- hexagonal InTi2N (P63/mmc), B_i: r2SCAN B–host binding energy for a single guest atom -2.48 eV, volume change on inserting one B atom 10.1 Å3, net cell magnetic moment change ΔM for one added B atom 1.23 μB
- orthorhombic ordered Mg0.25Cd0.75Te (Amm2), B_i: r²SCAN+rVV10 B–host binding energy for a single guest atom -4.36 eV, volume change on inserting one B atom 19.2 Å3, net cell magnetic moment change ΔM for one added B atom 1 μB